Computed values

We ran CCSD(T)//ωB97X-D3(BJ) on the gas-phase dissociative electron attachment e⁻ + NMe3 → NMe2⁻ + CH3 (parent molecule: trimethylamine) (remark: not checked against measurements) and found that its thermochemical threshold Eth(0 K) is 2.79 eV.

We ran PBE0-D3(BJ)//ωB97X-D3(BJ) on the gas-phase dissociative ionization e⁻ + AlMeI → AlI⁺ + CH3 + 2 e⁻ (remark: not checked against measurements) and found that its thermochemical threshold Eth(0 K) is 10.25 eV.

When LiIrAl2 (Fm-3m) is calculated with TASK (remark: not checked against measurements), the ρ₀λ product (constant mean free path approximation) is 8.48 ×10⁻¹⁶ Ω m².

We ran LAK on r2SCAN geometries on Si3Ge (P-4m2) doped with antimony to 2.5×10²⁰ cm⁻³ (0.694% of the silicon sites) (ordered alloy, periodic array of neutral dopants, site beside 2 Si and 2 Ge, at the undoped r2SCAN lattice, site symmetry mm2, no spin-orbit coupling) (remark: not checked against measurements; another form is close in energy, and other methods may prefer it) and found that its n/ND is 1.

When the band of the scissor of NH2 bonded to Si (4 modes per cell) at the reacting site before the step N-H* + HfCl4 → N-HfCl3* + HCl on 2×1-reconstructed (100) face of silicon with each row consisting of identically oriented NH2–Si–Si–H dimers (supercell cross-section 1.2 nm²) is calculated with rev-vdW-DF2 (remark: not checked against measurements), the surface-normal component of the infrared intensity per cell is 37 km/mol.

We ran r2SCAN on r2SCAN+rVV10 geometries on a surface Si atom (bonded to 5 O; 2.0 Å below the adsorbate-free surface's top heavy atom) beside intact adsorbed BF3 on dried a-SiO2 with strained, exposed Si atoms and 1.4 free OH groups per nm² (adsorbed at an areal density of 0.69/nm²) (remark: one small patch, and a learned potential made the glass; the surface is metastable, as it has a lower form; at best metastable, as a reacted form is lower) and found that its Bader charge on Si in the ground state is 3.21 e and its atoms-in-molecules (AIM) charge on Si with the core vacancy present and its charge counted is 3.28 e.

When SiMe3(NHSiMe3) adsorbed on bare monoclinic WO3(001) (coverage 0.92 per nm², intact) is calculated with r2SCAN+rVV10 (remark: the gap nearly closes, so it's sensitive to the cell and method; at best metastable, as a reacted form is lower in r2SCAN+rVV10), the shortest H(adsorbate)-W(surface) bond length is 2.60 angstrom, the closest H···O hydrogen-bonding contact, adsorbate N-H as donor is 2.26 angstrom and the largest adsorption-induced change in Si-C bond length is 0.020 angstrom.

When the reaction benzaldehyde → C7H6O* (in which the surface's Si-N bond parts) on a-Si3N4 slab terminated by NH2 (4.3 nm⁻²) and NH (4.3 nm⁻²) (simulation cell cross-section 1.16 nm²) is calculated with ωB97M-V//r2SCAN+rVV10 (remark: r2SCAN+rVV10 missed its lab check on barriers; its edge-sharing tetrahedra may be unusually reactive; one patch of a glass that a learned potential made; the slab has a lower form), the ETS − EIS, with the adsorbed state as initial state (IS) is 1.21 eV and the ΔETS (vs. separated reactants) is 0.36 eV.